Calculated properties

crystal, symmetry, system, theory, remark, result
Aurivillius-phase Ta2Bi2SrO9, Cmc21, "C(O), at the 8b Wyckoff position with 1 Ta nearest neighbours, average distance 1.89 Å", hybrid DFT (HSE06), an unsure finite-size correction; the host's gap is unsure, transition level ε(6+/2-) measured from the VBM 3.12 eV; transition level ε(6+/2-) measured down from the CBM 0.64 eV
GaAlSb2, P-4m2, "interstitial W, an ordered alloy", DD-RSH-CAM, "a lower state may be missing; spin-orbit coupling matters here, and is left out; less sure for a partly filled d or f shell; this method missed its lab check", transition level ε(+/0) measured from the VBM 0.52 eV; transition level ε(+/0) measured down from the CBM 0.64 eV
adsorbed nickel atom on freestanding single-layer arsenene (β phase), -, -, rev-vdW-DF2, depends on the cell's size; such values missed their lab check, transition level ε(+/0) measured from the VBM -0.15 eV; transition level ε(+/0) measured down from the CBM 1.72 eV; position of the +1/0 defect transition level relative to E_vac -5.64 eV
β-Ga2O3, C2/m, "nearest-neighbor H(i)–S(O) pair, 3-coordinate O site, mean O–Ga bond length 1.91 Å, spin-only moments 0 μB (charge +3) and 1 μB (charge +2)", DD-r2SCAN, one charge is never the lowest (negative U); the pair isn't bound at some charges, transition level ε(3+/2+) measured from the VBM 2.43 eV; transition level ε(3+/2+) measured down from the CBM 3.11 eV